Q: What does DFT-PBEsol give for tetragonal Ag1 Al1 Li1 Sc1 Se4 [I4̄]?
A: The mean atomic volume is 24.7 Å³ per atom.

Task: estimate the DFT-PBEsol result for orthorhombic Ag1 Au1 Br4 Cu4 I4 [Imm2].
Answer: mean atomic volume 28.6 Å³ per atom

Task: estimate the r²SCAN+D3(BJ) result for monoclinic ordered In₀.₆₂₅Ga₀.₃₇₅Te₀.₂₅Se₀.₅S₀.₂₅ [Pm].
Answer: mean atomic volume 28.4 Å³ per atom

Task: estimate the DFT-r2SCAN result for PdCuAu6 [I4/mmm].
Answer: mean atomic volume 16.5 Å³ per atom

Q: What does DFT-HSE06 give for tetragonal Ag1 Al8 Au6 Cu1 La4 [I4̄2m]?
A: The mean atomic volume is 20.6 Å³ per atom.

Task: estimate the MACE-MPA-0 (machine-learned potential) result for Co3Al4 [C2/m].
Answer: mean atomic volume 12.9 Å³ per atom

Task: estimate the PET-OMat-S (machine-learned potential) result for monoclinic Al4 Pt3 [C2/m] (remark: doubtful).
Answer: mean atomic volume 15.7 Å³ per atom

Task: estimate the PET-OMat-S+D3(BJ) (machine-learned potential) result for trigonal S6 Sn2 Te1 [P3̄1m].
Answer: mean atomic volume 23.2 Å³ per atom